Calculations on a boron–nitrogen defect pair (B_Ga–N_i) in wurtzite GaN (charge +2, Cs symmetry, local vibrational mode: the 7th highest of 11, mostly of atoms other than the defect's N and B, in a phonon gap) with r2SCAN meta-GGA (remark: its lab check passed, but had no case like this) yield an isotopic shift Δν in the harmonic approximation (¹⁰B relative to ¹¹B at the B atom of the defect) of 0.5 cm^-1 and a Δω_harm (¹⁴N → ¹⁵N at an N site 1.47 Å from the defect B) of -8.9 cm^-1.
Calculations on a sulfur–vacancy defect pair (S_O–V_Zn) in wurtzite ZnO (charge -2, Cs symmetry, local vibrational mode: the 4th highest of 4 found about its light atoms, in a phonon gap) with r2SCAN meta-GGA (remark: its lab check passed, but had no case like this) yield a harmonic isotope shift for ³²S → ³⁴S at the S atom of the defect of -2.3 cm^-1.
With r2SCAN meta-GGA, we obtain for a phosphorus–titanium defect pair (P_Si–Ti_Si) in 4H-SiC (4H polytype, charge 0, C1 symmetry, local vibrational mode: the only one, mostly of atoms other than the defect's P, in a phonon gap) (remark: its lab check passed, but had no case like this) an isotopic shift Δω in the harmonic approximation (¹³C relative to ¹²C at a site 1.76 Å from the P of the defect) of -17.2 cm^-1.
Calculations on C on Ge's site next to Sn on Ge's site in diamond-cubic Ge (Fd-3m) (at the measured lattice, charge 0, C3v symmetry, local vibrational mode: the 2nd highest of 2) with r2SCAN meta-GGA yield a change in harmonic wavenumber when the defect's carbon-12 atom is replaced by carbon-13 of -19.4 cm^-1.